First-principles data

- SiH$_{2}$I on the Si-terminated (112) surface of tetragonal MoSi$_{2}$ bearing 2.4 (CH$_{3}$)$_{3}$CN species per nm², 1.65 nm² cell: rev-vdW-DF2 net Bader charge on the adsorbate -0.24 e, work function change on adsorption 0.24 eV, highest harmonic wavenumber of the adsorbate 2114 cm-1
- Ru(tmm)(CO)3 adsorbed on Ru(10-15) precovered with 8.9 NH per nm², 1.69 nm² cell, tmm: trimethylenemethane: rev-vdW-DF2 net Bader charge on the adsorbate -1.03 e, work function change on adsorption 0.86 eV, highest harmonic wavenumber of the adsorbate 3108 cm-1
- N(CH3)2 adsorbed on Al/Rh-terminated RhAl(110) precovered with 11.9 Al per nm², 1.01 nm² cell: rev-vdW-DF2 net Bader charge on the adsorbate -0.91 e, work function change on adsorption -0.48 eV, highest harmonic wavenumber of the adsorbate 3011 cm-1
- atomic H adsorbed on Al-terminated γ-TiAl(110) precovered with 10.2 CH3 per nm², 1.37 nm² cell: rev-vdW-DF2 (remark: the surface itself rearranges; the layer rearranges into a lower form than its reference; may include a further rebuilding of the surface) net Bader charge on the adsorbate -0.76 e, work function change on adsorption -0.02 eV, highest harmonic wavenumber of the adsorbate 1298 cm-1
- SiH$_{3}$ adsorbed on the Si-terminated NiSi$_{2}$(111) surface precovered with 15.6 Si atoms/nm², 1.15 nm² cell: rev-vdW-DF2 (remark: the surface itself rearranges; the layer rearranges into a lower form than its reference) net Bader charge on the adsorbate 0.12 e, work function change on adsorption -0.33 eV, highest harmonic wavenumber of the adsorbate 2160 cm-1
- SiH3SiHSiH3 adsorbed on Si-terminated TaSi2(10-12) precovered with 9.2 Cl per nm², 1.53 nm² cell: rev-vdW-DF2 (remark: the surface itself rearranges; the layer rearranges into a higher form than its reference, and a lower one may exist; the layer has a lower arrangement that the search missed; may include a further rebuilding of the surface; the layer is metastable) net Bader charge on the adsorbate 0.28 e, work function change on adsorption -0.22 eV, highest harmonic wavenumber of the adsorbate 2183 cm-1
- HCHO adsorbed on Mo(110) precovered with 4.5 N(CH3)2 per nm², 1.12 nm² cell: rev-vdW-DF2 (remark: the layer rearranges into a higher form than its reference, and a lower one may exist) net Bader charge on the adsorbate -0.94 e, work function change on adsorption -0.02 eV, highest harmonic wavenumber of the adsorbate 3020 cm-1
- COOH on acac-precovered Ir(211) (1.6 acac/nm²), 1.82 nm² cell, acac: acetylacetonate: rev-vdW-DF2 (remark: the layer has a lower arrangement that the search missed; the search may have missed a lower arrangement of the layer) net Bader charge on the adsorbate -0.31 e, work function change on adsorption 0.07 eV, highest harmonic wavenumber of the adsorbate 3525 cm-1